Computed values

monoclinic ZrO2 in P21/c, Nb on Zr's site next to Sc on Zr's site, charge -1, spin 1/2, about C1 symmetry, nucleus: Zr with 7 O at 2.04 to 2.29 Å, 3.41 Å from the atom with the most spin; HSE06 hybrid DFT (remark: hardly checked against measurements for such a metal; the isotropic part is numerically unsure by about 3 MHz; the isotropic part lacks core polarization); isotropic component of the ⁹¹Zr hyperfine tensor -14.5 MHz
ordered Hf<sub>0.5</sub>Zr<sub>0.5</sub>O<sub>2</sub> in Pc, W<sub>Hf</sub>-N<sub>O</sub> pair, polar orthorhombic phase, Hf and Zr in alternate (001) planes, charge -1, spin 1, on the O site with 2 Hf and 2 Zr at a mean 2.19 Å, about C1 symmetry, nucleus: Zr with 6 O at 2.07 to 2.27 Å and 1 N at 2.09 Å, 3.4 Å from the atom with the most spin; r2SCAN on HSE06 geometries (remark: hardly checked against measurements for such a metal; the isotropic part is numerically unsure by about 3 MHz; the isotropic part lacks core polarization; in a test radical the isotropic part was over 25% off the all-electron value); isotropic component of the ⁹¹Zr hyperfine tensor -3.56 MHz